First-principles data

[r²SCAN] alpha-quartz silica, Hg-on-Si substitution (Hg_Si), spin magnetic moments of 1 and 0 μB in charge states -1 and -2, respectively, metastable in charge state -2 (remark: such energies were too low in their lab check): vertical emission energy if radiative (electron capture at charge -1) = 2.47 eV, vertical photoionization energy (electron release from charge -2) = 4.04 eV, vertical emission energy if radiative (hole capture at charge -2) = 2.57 eV, vertical photoionization energy (hole release from charge -1) = 4.13 eV
[r²SCAN] non-crystalline Ga-Zn oxide of metal composition Ga:Zn = 5:1, Ga atom (bonded to 4 O; to 5 O without the defect; 2.32 Å from the defect) at an O vacancy holding two H (charge +2; as one H on metal and a hydroxyl; the missing O was bonded to 2 Ga and 2 Zn; nearest metals Ga at 1.8 Å, Zn at 2.2 Å, Ga at 2.3 Å, Zn at 2.5 Å and Ga at 3.2 Å) (remark: such values missed their lab check; a learned potential made the glass): quadrupole coupling C_Q of ⁷¹Ga = 26.6 MHz, field-gradient asymmetry η = 0.45
[DD-PBE0] N_O in amorphous In-Ga oxide (In:Ga = 1:5), O site, pre-defect bonds 1.82/1.85 Å to Ga and 2.13 Å to In, EF = EC, vs. ½N2 and ½O2 (remark: a learned potential made the glass; not checked against measurements, and a related check on crystals missed; one site in one model): formation energy (charge +1) = 6.81 eV, formation energy (charge -1) = 3.13 eV
[HSE06] MgO (space group Fm-3m), interstitial H next to interstitial H, charge +1, spin 1/2, about D2h symmetry, nucleus: Mg with 6 O at 2.06 to 2.14 Å and 1 H at 2.31 Å, 2.14 Å from the atom with the most spin, mean of 4 alike (remark: this charge is never the stable one): quadrupole coupling eQVzz/h of ²⁵Mg = 1.63 MHz, field-gradient asymmetry η = 0.17, net spin on the atom (in its Voronoi cell) = -0.002 electrons
[r2SCAN+rVV10] shorted capacitor of polar (Pca21) Hf0.5Zr0.5O2 (001) on Ti-ended TiN(111) and under W(110), 8 cation planes thick, ordered alloy, rock-salt TiN and bcc W strained to fit the film, abrupt single-domain model, polarization counted from cubic fluorite, polarized toward the top interface, planes counted from the interface that the polarization points away from (remark: not checked against measurements): density of states at the Fermi level in cation plane 1 = 0.19 per eV per cation, density of states at the Fermi level in cation plane 2 = 0.0077 per eV per cation, density of states at the Fermi level in cation plane 3 = 0.00080 per eV per cation, density of states at the Fermi level in cation plane 4 = 6.6e-05 per eV per cation, density of states at the Fermi level in cation plane 5 = 5.2e-05 per eV per cation, density of states at the Fermi level in cation plane 6 = 0.00059 per eV per cation
[transition-state theory on HSE06-D3(BJ)//r2SCAN+rVV10] otherwise H-covered Si(001)-(2×1) with SB steps (rebonded), reaction Si3H8(g) → Si2H5* + SiH3* (dissociative adsorption) at the two atoms of the upper terrace's last dimer (bare Si and bare Si), slab model with a 4.73 nm² lateral cell (remark: r2SCAN+rVV10 missed its lab check on barriers): log10 of the rate constant of crossing the barrier in s⁻¹ (from the adsorbed state, 800 °C) = 9.6, log10 of the rate constant of crossing the barrier in s⁻¹ (from the adsorbed state, 1000 °C) = 10.0
[ωB97M-V//ωB97X-D3(BJ)] ScBr3···HCOOH precursor complex on the gas-phase protolysis pathway to Sc(HCOO)Br2 + HBr, calculated as a singlet (remark: not checked against measurements): enthalpy at 298 K relative to the separated reactants = -152.5 kJ/mol
[HSE06-D3(BJ)//r2SCAN+rVV10] fluorinated wurtzite ZnO (10-10) surface with an F coverage of 11.9 nm⁻², reaction Zn(CH3)* + F* + Al(CH3)3(g) → Zn(CH3)2* + AlF(CH3)2(g) at a top Zn atom (originally bonded to 4 F and 1 O), periodic surface cell, 1.34 nm² in area (remark: not checked against measurements; a state may be metastable; the surface is metastable, as it has a lower form): reaction energy of the ligand's uptake = -0.38 eV
[HSE06] m-zirconium dioxide, La-on-Zr substitution (La_Zr), charge 0, spin 1/2, about C1 symmetry, nucleus: Zr with 7 O at 2.01 to 2.34 Å, 2.12 Å from the atom with the most spin (remark: a lower, rearranged state exists; the isotropic part is numerically unsure by about 3 MHz; the isotropic part lacks core polarization): isotropic ⁹¹Zr hyperfine coupling a = 15.7 MHz
[scalar-relativistic r2SCAN] an isolated pair of neutral S and W atoms, lowest electronic state found, the interaction energy over the bare nuclei's repulsion (remark: not checked against measurements; lacks spin-orbit coupling, which matters here): screening function (1.5 Å apart) = 0.000737, screening function (1.6 Å apart) = 0.000262, screening function (1.8 Å apart) = -0.000298, screening function (2 Å apart) = -0.000526
[RPBE] rocksalt tantalum carbide, N-on-C substitution (N_C) (remark: not checked against measurements): isotropic principal value of the elastic dipole (positive if it expands the crystal) = -0.7 eV
[ωB97M-V//ωB97X-D3(BJ)] gas-phase dissociation Ta(O)Me2 → TaMe2 + O (remark: not checked against measurements): bond dissociation energy at 0 K = 8.13 eV
[RPBE on rescaled r2SCAN geometries] AlTi2C (space group P63/mmc), O bound to the C vacancy, O neighboring 6 Ti, incl. C vacancy formation, μ_O from O2(g), μ_C from pure C (remark: not checked against measurements): solution energy (without zero-point energy) = -3.00 eV, solution energy (with zero-point energy from r2SCAN) = -2.96 eV
[r2SCAN+rVV10 on rev-vdW-DF2 geometries] bare Ru(0001), ordered monolayer of the phosphonic acid C8H19O3P (R-PO(OH)2 → RPO3H* + ½ H2, R = octyl), 4.54 molecules per nm², 2 per cell (remark: this kind of calculation missed its lab check; such changes were mostly too negative): change in work function on coating = -2.68 eV
[RPBE] Al adatom on fcc Al(110), unreconstructed surface (remark: not checked against measurements; this ideal face wouldn't be stable in equilibrium): formation energy (against the bulk) = 0.00 eV
[r2SCAN + T-matrix and Boltzmann transport] aluminum arsenide (AlAs), Ru-on-Al substitution (Ru_Al), defect charge +1, concentration 1e20 cm⁻³, carrier-phonon scattering not included (remark: this method missed its lab check on dopants that give free carriers; the defect's scattering is probably a little low): reduction of the lattice thermal conductivity at 300 K = 55 %, added thermal resistivity at 300 K = 12 m K/kW
[B2GP-PLYP-D3(BJ)//ωB97X-D3(BJ)] gaseous HfBr3⁻, singlet, anion of: hafnium tribromide: electronic energy of the triplet relative to the singlet = 0.44 eV
[r2SCAN+rVV10] Ru/Ir(100) (single adatom): distance to the nearest Ir atom (at the easiest hop's saddle) = 2.36 Å, height above the clean surface's outermost atom (at the easiest hop's saddle) = 1.88 Å, Bader charge (at the easiest hop's saddle) = 0.34 e, magnitude of its Hirshfeld spin moment (at the easiest hop's saddle) = 2.36 μB
[r²SCAN] GaN (space group P63mc), As on Ga's site at the I2 stacking fault on (0001), charge 0 (remark: not checked against measurements): segregation energy (on the site nearest the fault plane, negative if bound) = -0.088 eV, change in the fault energy per 1% of sites (estimated for a dilute random solution) = -0.7 mJ/m²
[r2SCAN+rVV10] cell of 16 MgO formula units in the NaCl structure with 1 Be substituting for Mg, pseudomorphic (111) layer on VN, Cm symmetry (remark: not checked against measurements): strain energy relative to the stress-free cell = 13.8 meV per formula unit, mean in-plane stress (positive if tensile) = -7.4 GPa, imposed biaxial strain (positive if tensile) = -1.91 %
[harmonic transition-state theory on rev-vdW-DF2] AlHF2* → AlF2* + H* on the Al-terminated Al3Ti(110) surface (remark: this method missed its lab check on barriers): log10 of the forward rate constant in s⁻¹ (200 °C) = 10.1, log10 of the forward rate constant in s⁻¹ (300 °C) = 10.8, log10 of the forward rate constant in s⁻¹ (400 °C) = 11.2, log10 of the backward rate constant in s⁻¹ (300 °C, per site at unit coverages) = 11.0, log10 of the reaction probability per collision from the gas (300 °C) = 0.0
[PBE0-D3(BJ)/SMD//B3LYP-D4] Si–Si bond-breaking reaction between OH⁻ and SiH2(OH)-Si(SiH3)(GeH3)2, a cluster model for SiGe, in water, explicit solvation by 3 extra waters, 1 molar etchant, direct channel, not via an adduct (remark: this method missed its lab check; the change with temperature is unreliable): log10 of the Eyring rate per bond in s⁻¹ (80 °C, 1 mol/L of etchant) = 1.9
[PBEsol + transition-state theory with r2SCAN vibrations] Al3Ni5 (space group Cmmm), Ni vacancy (V_Ni), with lattice parameters ordered a < b (remark: the same calculation in r2SCAN missed its lab check on diffusion in compounds): log10 of the defect's own diffusion coefficient in cm²/s at 300 °C (along a) = -14.1
[optB86b-vdW on r2SCAN geometries] cobalt disilicide (CoSi2) (space group Fm-3m), tungsten impurity atoms dissolved, chemical potentials bounded by the elemental phases or spontaneous vacancy formation, competing compounds not considered (remark: not checked against measurements): equilibrium activation energy of diffusion as an interstitial, from its most stable site (Co-rich) = 3.59 eV, equilibrium activation energy of diffusion as an interstitial, from its most stable site (Si-rich) = 2.99 eV
[transition-state theory on ωB97M(2)//PBE0-D3(BJ)] gas-phase reaction Ga(dmap) + H2O → Ga(OH) + Hdmap, dmap: 1-dimethylamino-2-propoxo (remark: not checked against measurements; the saddle lies below the separated products; the reactants first form a complex; the barrier from the reactants' complex may be much higher): log10 of the rate per molecule in s⁻¹ under 100 Pa of the co-reactant (200 °C) = 2.9, log10 of the rate per molecule in s⁻¹ under 100 Pa of the co-reactant (300 °C) = 2.7, log10 of the rate per molecule in s⁻¹ under 100 Pa of the co-reactant (400 °C) = 2.6
[PBEsol] dizirconium silicide (Zr2Si) (space group I4/mcm), Si vacancy (V_Si) (remark: the same calculation in r2SCAN missed its lab check on diffusion in compounds; a lower path may exist): migration barrier (in the basal plane) = 5.70 eV, activation energy of diffusion, formation plus migration (in the basal plane, stoichiometric crystal at 300 °C) = 8.14 eV
[CCSD(T)//ωB97X-D3(BJ)] gas-phase dissociation ZrCl(NMe2) → ZrCl + NMe2 (remark: not checked against measurements; a ground state's spin is unsure): bond dissociation energy at 0 K = 4.22 eV
[ωB97M-V/SMD//B3LYP-D4] the aqueous cleavage of the Si-O bond of Si(OSiH3)2(CH3)-OSiH3 (a cluster model of a low-k organosilicate) by water (helped by H3PO4), 3 further explicit waters, etchant at 1 mol/L, associative path (remark: this method missed its lab check; the change with temperature is unreliable): Gibbs energy barrier at 80 °C (largest rise from the reactants or any minimum reached first) = 117.5 kJ/mol, log10 of the Eyring rate per bond in s⁻¹ (80 °C, 1 mol/L of etchant) = -4.5, Gibbs energy barrier at 160 °C (largest rise from the reactants or any minimum reached first) = 134.6 kJ/mol, log10 of the Eyring rate per bond in s⁻¹ (160 °C, 1 mol/L of etchant) = -3.3
[r2SCAN + a Boltzmann size-effect model] Ag2SrGe2 (space group I4/mmm), single-crystalline, (100) top surface, I ∥ [010], specularity parameter p = 0 at all surfaces (remark: not checked against measurements; its bulk resistivity comes from a calculation that missed its lab check): square-wire resistivity at 295 K (5 nm wide) = 54.5 μΩ cm, square-wire resistivity at 295 K (10 nm wide) = 34.7 μΩ cm, square-wire resistivity at 295 K (20 nm wide) = 24.7 μΩ cm
[r²SCAN] NbN (space group P-6m2), H migration by the interstitial mechanism, at the highest saddle for diffusion along [001], H next to 1 N: shortest H-N distance = 1.10 Å, distance of H from the nearest ideal N site = 1.12 Å, length of H's hop = 2.90 Å
[DD-r2SCAN] zinc-blende GaAs (space group F-43m), vacancy of As next to interstitial H, in its lowest form at each charge: transition level above valence band (+2/0) = 0.54 eV, pressure coefficient of the transition level's height above the valence band (+2/0) = -67 meV/GPa, pressure coefficient of the transition level's depth below the conduction band (+2/0) = 181 meV/GPa
[PBE0-D3(BJ)//ωB97X-D3(BJ)] gas-phase dissociative ionization e⁻ + IrCp(cod) → IrCp + cod⁺ + 2 e⁻, cod: 1,5-cyclooctadiene (remark: not checked against measurements): thermochemical threshold energy at 0 K = 13.66 eV